First-principles data

With r2SCAN, we obtain for Y2Ga7 in C2/m a net spin moment of 0.00 Bohr magnetons per atom.
With r2SCAN+rVV10 with HSE06 band edges, we obtain for ZnSiO3(110) with a ZnO(10-10) overlayer a valence band offset Ev(ZnO) − Ev(ZnSiO3) of 1.40 eV and a conduction band offset Ec(ZnO) − Ec(ZnSiO3) of -1.63 eV.
Calculations on the a-LaO0.91N0.39/4H-SiC interface with r2SCAN with hybrid band edges (remark: a learned potential made the glass; this method failed a lab check: barrier for electrons) yield a conduction band offset Ec(La1O0.91N0.39) − Ec(4H-SiC) of -0.425 eV.
With r2SCAN+rVV10 with HSE06 band edges, we obtain for FeAs2(010) with a BeO(10-10) overlayer a valence band offset Ev(BeO) − Ev(FeAs2) of -2.64 eV and a conduction band offset Ec(BeO) − Ec(FeAs2) of 5.63 eV.
Calculations on cubic C(111) with an Ag2BaS2(0001) overlayer with r2SCAN+rVV10 with HSE06 band edges yield a valence band offset Ev(Ag2BaS2) − Ev(C) of -0.459 eV and a conduction band offset Ec(Ag2BaS2) − Ec(C) of -3.78 eV.
Calculations on a film of FeNi3(110) on Li3N(10-10) with r2SCAN+rVV10 yield a shortest interfacial contact distance of 2.10 Å and an interface dipole barrier of 2.83 eV.
With r2SCAN+rVV10, we obtain for a film of In(101) on NbRu(110), coincidence cell 3 a shortest interfacial contact distance of 2.86 Å and a CPD of -0.461 eV.
With HSE06 + spin-orbit coupling, we obtain for an AlxGa1−xAs (x = 0.8125)/Al0.1875Ga0.8125As0.625P0.375 heterostructure, coherently strained to (001)-oriented GaAs a conduction band offset Ec(Al0.1875Ga0.8125As0.625P0.375) − Ec(Al0.8125Ga0.1875As) of 0.104 eV, a valence band offset Ev(Al0.8125Ga0.1875As) − Ev(Al0.1875Ga0.8125As0.625P0.375) of -0.251 eV, a calculated band gap of Al0.8125Ga0.1875As of 1.97 eV and a calculated band gap of Al0.1875Ga0.8125As0.625P0.375 of 1.82 eV.